Computed values

clean (111) surface of platinum, surface Pt atom (bonded to H and 9 Pt, and to Si of the adsorbate; 0.2 Å above the adsorbate-free surface's top heavy atom) beside reacted SiHMe3 (split into C3H9Si (on Pt) and H (on Pt)), 0.94 nm⁻² coverage by RPBE ΔSCF on r2SCAN+rVV10 geometries (remark: its lab check passed, but had no case like this; other products may be lower) => Pt 4f7/2 core-level binding energy (CLBE, Fermi-level reference, aligned to one measured peak) 71.48 eV, Pt 4f7/2 CLS relative to the substrate component 0.42 eV
a-Al2O3 (7.2 F/nm²), Pt atom (bonded to 8 C) of intact adsorbed Pt(MeCp)Me3, 0.90 nm⁻² coverage by PBEsol ΔSCF on r2SCAN+rVV10 geometries (remark: its lab check passed, but had no case like this; one small patch, and a learned potential made the glass; the surface is metastable, as it has a lower form; its calibration, in a metal, may not carry over; less sure for a transition metal in a compound) => Pt 4f7/2 binding energy (referenced to the vacuum level of the adsorbate-free surface, calibrated to one measured line) 79.46 eV